crystal	system	method	remark	surface stress σs parallel to the 7.19 Å side of the cell (+ tensile, − compressive) [N/m]	tension-positive surface stress at right angles to the cell's 7.19 Å side [N/m]	absolute value of the shear surface stress τxy with x parallel to the 7.19 Å lattice vector [N/m]
unsupported 5-cation-layer ZrO2 (101) slab cleaved from the tetragonal P42/nmc phase	4 oxygen per 45 Å² of each face exchanged for 2 fluorine apiece, indices for lattice parameters 3.6, 3.6 and 5.2 Å	r²SCAN+rVV10	not checked against measurements; it may have no barrier to the lower form; only metastable	-1.50	-0.18	0.01